Q: What does DFT-PBEsol give for diffusion of H within the plane of the Σ3 (111)/[1-10] symmetric tilt GB of FCC Rh (remark: the same calculation in r2SCAN missed its lab check)?
A: The relative energy of substitutional H, referenced to the most stable H state there is 1.45 eV and the relative energy of interstitial H, referenced to the most stable H state there is 0.00 eV.